Compound, Symmetry, System, Functional, Result
SrCu2O2, I41/amd, "ε_[110] = +1.6%, uniaxial", r2SCAN meta-GGA, ε(0) 14.1
LaTaSi3, P63/mmc, -, DFT (PBEsol), incompressibility 129 GPa
ScAgCd2, Fm-3m, (111)-plane biaxial strain: +1.6%, SevenNet-l3i5 (machine-learned potential), atomic volume 20.7 Å³/atom
Ti3Ni2PdGe3, Amm2, -, r2SCAN meta-GGA, atomic volume 14.3 Å³/atom